Crystal & Space group & Case & Method & Remark & Result \\
\hline
InCu5 & Pm & - & DFT-PBEsol & - & volume 12.9 Å^3/atom \\
Al$_{2}$GaN$_{6}$Sc$_{3}$ & P3m1, trigonal & P atom occupying a N lattice site (P$_{N}$) (site 6 of 6), 1 out of 18 & DFT-PBEsol & - & substitution energy E$_{sub}$ 1.65 eV \\
Ga2S2Te & I41md & Pd substituting for Ga, 1 in 12 & PBE0 & - & theoretical max. energy gap near E$_{F}$ 1.830 eV; theoretical E$_{LUMO}$ − E$_{HOMO}$ 1.324 eV; net spin magnetisation per cell 1 Bohr magnetons; maximum atom-resolved spin moment 0.376 Bohr magnetons \\
In$_{3}$La$_{4}$(11-20) & R-3, rhombohedral & t$_{film}$ = 14.6 Å & HSEsol & - & average DOS within approximately ±0.2 eV of the Fermi level 0.645 states/eV per atom \\
TeZr$_{3}$ & P4/mmm, tetragonal & S atom occupying a Te lattice site (S$_{Te}$), 1 out of 8 & DFT-r2SCAN & - & substitution energy E$_{sub}$ -0.17 eV \\
BaRuZnP & - & (100) film, about 8 Å thick (on the ordered crystal's own axes) & DFT-HSE06 & - & theoretical bandgap 0.00 eV \\
Au2Sn3 & R-3c & (10-11) surface, 8.8 Å film & DFT-HSE06 & - & average DOS within approximately ±0.2 eV of the Fermi level 0.347 states/eV per atom \\
Ag$_{4}$AlZn$_{2}$ & Cmmm, orthorhombic & neutral Ag self-interstitial (Ag$_{i}$), 28 atoms per supercell, pure elements as reference & DFT-HSE06 & doubtful: it includes the strain energy of another functional's geometry & E$_{f}$ -0.55 eV \\
Au$_{4}$Rh & - & film, in (101) orientation,, ≈10-Å-thick layer, film plane {531} in the underlying cubic frame & BEEF-vdW & doubtful & average DOS within approximately ±0.2 eV of the Fermi level 0.782 states/eV per atom \\
Ga$_{2}$Ir$_{2}$Ta$_{2}$Zr & R-3m, rhombohedral & - & DFT (LDA) & doubtful: it includes the strain energy of another functional's geometry & ΔE$_{f}$ -0.51 eV atom⁻¹ \\
Pb3Sn2Se5 & R-3m & (11-20) surface, 4.3 Å film & HSE12 & - & theoretical bandgap 2.05 eV \\
WMoSeTe3 & Pmm2 & neutral Te-on-W antisite (next to 6 Te), 24-atom cell & r²SCAN+rVV10 & - & mean radial shift ⟨Δr⟩ of the defect's first neighbours (negative if inward) 0.291 Å; maximum change in position of a host atom 0.662 Å \\
O$_{3}$SnSr & Imma, orthorhombic & - & DFT-r2SCAN & - & energy at which optical absorption first reaches 10 per micrometre 4.020 eV; reflectance (589 nm) 11.45 %; refractive index n (λ = 589 nm) 2.023; k at 589 nm 0.000; refractive index n (λ = 193 nm) 2.280; k at 193 nm 0.338 \\
Hf$_{2}$Se$_{3}$Te & C2/m, monoclinic & neutral Se-site vacancy (V$_{Se}$) (site 2 of 3), 24 atoms per supercell, pure elements as reference & DFT-r2SCAN & doubtful: it includes the strain energy of another functional's geometry & E$_{f}$ 4.27 eV \\
HfZr3W4Ag4 & I4mm & - & DFT-PBEsol & - & speed of sound (shear waves, polycrystal) 2.213 km s⁻¹; Debye temperature from elastic constants 283.6 K \\
S$_{3}$SeTe$_{2}$Y$_{4}$ & C2, monoclinic & - & DFT-PBEsol & - & K$_{0}$ 47 GPa \\
Cl$_{2}$PtTe & - & neutral Te-site vacancy (V$_{Te}$) in a sheet, 32 atoms/cell & SOGGA & doubtful & IP 6.59 eV \\
ZrFeZn4 & F-43m & Cr substituting for Fe, 1 in 4 & DFT-HSE06 & doubtful: it includes the strain energy of another functional's geometry & substitution energy E$_{sub}$ -6.30 eV \\
AlAu$_{2}$InPd$_{2}$Ti$_{2}$ & P-4m2, tetragonal & neutral Al on the Pd site (Al$_{Pd}$), 32 atoms per supercell, pure elements as reference & MACE-MPA-0 (machine-learned potential) & - & E$_{f}$ 1.26 eV \\
AgIn$_{2}$Sc$_{3}$(10-10) & P-3m1, trigonal & t$_{film}$ = 4.3 Å & DFT-r2SCAN & - & work function 3.57 eV \\
ScIrBi & F-43m & (110) surface, 6.8 Å film & DFT-r2SCAN & - & avg. NN distance r$_{NN}$ 2.683 Å; height difference between the highest and lowest nuclei in the film 4.859 Å; shortest interatomic distance d$_{min}$ 2.571 Å \\
Co$_{5}$Mn(101) & P4/mmm, tetragonal & t$_{film}$ = 9.5 Å & DFT-r2SCAN & doubtful & total magnetic moment per atom 2.04 Bohr magnetons per atom \\
Hf$_{2}$S$_{3}$Se$_{5}$Ta$_{2}$ & Pm, monoclinic & two-dimensional structure, 1-layer & DFT (LDA) & doubtful & work function 5.39 eV \\
Mg$_{2}$Rh & Cmcm, orthorhombic & - & WC & - & average DOS within approximately ±0.2 eV of the Fermi level 0.284 states/eV per atom \\